{"formula": "Si(100)-(2×1) slab fully Cl-capped at the dimers, one Cl per dimer atom", "case": "etch step (*Si)SiCl3 + *Si-Cl → *Si-*Si + SiCl4(g) (SiCl4 leaving, with a neighbour's Cl; once the site has reacted with 2 Cl2), 1.18 nm² slab cell", "xc": "r2SCAN+rVV10", "remark": "this method missed its lab check on desorption; includes the strain of a crowded layer", "reaction energy (to the separated products) [eV]": -0.55}
{"formula": "the gas-phase dissociative electron attachment e⁻ + C2H5 → C2H4 + H⁻", "case": "parent molecule: ethyl radical", "xc": "PBE0-D3(BJ)//ωB97X-D3(BJ)", "remark": "not checked against measurements", "thermochemical threshold energy at 0 K [eV]": 1.08}
{"formula": "isolated neutral Cr–Bi diatomic system", "case": "state: lowest found, energy reference: free atoms", "xc": "scalar-relativistic PBE0", "remark": "not checked against measurements; lacks spin-orbit coupling, which matters here", "interaction energy (1.1 Å apart) [eV]": 133.6, "interaction energy (1.2 Å apart) [eV]": 89.71, "interaction energy (1.3 Å apart) [eV]": 59.51, "interaction energy (1.4 Å apart) [eV]": 39.80, "interaction energy (1.5 Å apart) [eV]": 26.36, "interaction energy (1.6 Å apart) [eV]": 17.34}
{"formula": "Ga2O3 with an amorphous structure", "case": "O atom (bonded to 3 Ga; 3.62 Å from the defect) at interstitial H (charge -1; as a hydroxyl; nearest metals Ga at 2.4 Å, Ga at 2.4 Å, Ga at 2.8 Å, Ga at 3.0 Å and Ga at 3.3 Å)", "xc": "r2SCAN", "remark": "such values missed their lab check; a learned potential made the glass; metals trap two of the electrons, and in HSE06 such forms are almost never as stable as charge +1; includes a lasting rearrangement of the glass", "quadrupole coupling C_Q of ¹⁷O [MHz]": 5.68, "field-gradient asymmetry η": 0.39}
{"formula": "aqueous In(OH)F(H2O)-NHIn(OH)2(H2O) + HCl reaction (In–N cleavage, InN cluster model)", "case": "1 M pre-complexed etchant, +3 explicit H2O, new metal-ligand bond forms first", "xc": "PBE0-D3(BJ)/SMD//B3LYP-D4", "remark": "this method missed its lab check; the change with temperature is unreliable; the metal has fewer neighbors than in many solids, so may react far more easily than its film; the metal may hold too few waters; ωB97M-V's barriers on metals are below measured ones; forms with a further bridge, which can be much lower, were left out", "log10 of the Eyring rate per bond in s⁻¹ (80 °C, 1 mol/L of preassociated etchant)": 3.0}
{"formula": "amorphous phase of In-Ga-Zn-O with 10:1:1 cation stoichiometry", "case": "O atom (neighbours Zn at 1.98 Å (which has 5 O), In at 2.19 Å (5 O), In at 2.24 Å (6 O), In at 2.37 Å (6 O); 2.38 Å from the defect) at an O vacancy (charge +2; the missing O was bonded to 2 In and 1 Zn; nearest metals In at 2.1 Å, Zn at 2.2 Å, In at 2.6 Å, In at 3.3 Å and In at 3.4 Å), broadened by 1 eV, energy scale aligned to the experimental peak of ZnO", "xc": "LAK with a full core hole on r2SCAN geometries", "remark": "such values missed their lab check; a learned potential made the glass", "onset of the O K-edge absorption (where the cross-section reaches 0.25 Mb) [eV]": 531.03, "centroid of the O K-edge absorption (over 528 to 548 eV) [eV]": 537.91, "peak energy of the O K-edge absorption (1st of 2 peaks) [eV]": 533.7, "peak energy of the O K-edge absorption (2nd of 2 peaks) [eV]": 537.0}
{"formula": "pristine Cu2O(111) surface", "case": "reaction Cu* + CH3COOH(g) → Cu vacancy holding 1 H + Cu(CH3COO)(g) at a top Cu atom (originally bonded to 1 O), 1.24 nm² slab cell", "xc": "HSE06-D3(BJ)//r2SCAN+rVV10", "remark": "r2SCAN+rVV10 missed its lab check on which materials etch; its electronic state is in doubt", "overall reaction energy per atom removed [eV]": 3.08}
{"formula": "Si-terminated fluorite NiSi2(111) / one sheet of graphene / Si-terminated fluorite NiSi2(111) junction", "case": "listed from the bottom up, matched at 3:7:3 surface cells, strained by up to 0.7%, each crystal's close-packed rows turned from the last one's by 11° then 11°, the two leads aligned, taking the sheet's zigzag rows", "xc": "rev-vdW-DF2", "remark": "the same calculation in r2SCAN missed its lab check; an idealized interface", "work of adhesion (between the graphene and the upper NiSi2) [J/m²]": 0.34}